Calculated properties

We ran ωB97M-V//ωB97X-D3(BJ) on the gas-phase dissociation TeMe(NEt2)⁻ (in loosely held pieces) → TeMe⁻ + NEt2 (remark: not checked against measurements) and found that its energy change on dissociation at 0 K is 0.40 eV.

We ran ωB97M-V//ωB97X-D3(BJ) on the gas-phase dissociation SePhCl⁺ → SePh⁺ + Cl (remark: not checked against measurements) and found that its energy change on dissociation at 0 K is 2.55 eV.

When the gas-phase dissociation Se(NHMe)(NEtMe)⁺ → Se(NHMe)⁺ + NEtMe is calculated with ωB97M-V//ωB97X-D3(BJ) (remark: not checked against measurements; the ion is at best metastable), the energy change on dissociation at 0 K is 2.68 eV.

When the gas-phase dissociation Sn(iPr)(NMe2)⁺ → Sn(iPr) + NMe2⁺ (rearranged) is calculated with ωB97M-V//ωB97X-D3(BJ) (remark: not checked against measurements), the energy change on dissociation at 0 K is 1.20 eV.